First-principles data

formula, system, functional, remark, result
β-Si3N4(0001) with 6.0 surface NH2 and 6.0 surface NH species per square nanometre, "reaction N-WCl4* + N2H4 → N-WCl3(NHNH2)* + HCl (co-reactant's ligand exchange; following N-H* + WCl5 → N-WCl4* + HCl; the grafted W is bonded to one N of the surface; one surface proton has also moved), cell cross-section 1.50 nm² parallel to the surface", r2SCAN+rVV10, -, "ZPE correction to the activation barrier, relative to the adsorbed state -0.18 eV; zero-point correction to ETS, with the separated reactants as the zero of energy -0.09 eV; zero-point vibrational energy (ZPVE) correction to the adsorption energy of the reactant before it reacts 0.10 eV; change in zero-point energy from the separated reactants to the separated products -0.11 eV"
"H/GaN(000-1), with the reaction site excluded from the H coverage", "reaction C2H5* + H* → C2H6(g) (recombinative desorption) at two neighbouring top atoms (N-C2H5 and N-H), H adatoms at 0.75 per surface atom, 1.05 nm² cell", transition-state theory on HSE06-D3(BJ)//r2SCAN+rVV10, r2SCAN+rVV10 missed its lab check on barriers; a spin crossing wasn't calculated; its electronic state is in doubt, log10 k (k in s⁻¹) at 700 °C -4.7; log10 k (k in s⁻¹) at 900 °C -1.2; log10 k (k in s⁻¹) at 1100 °C 1.3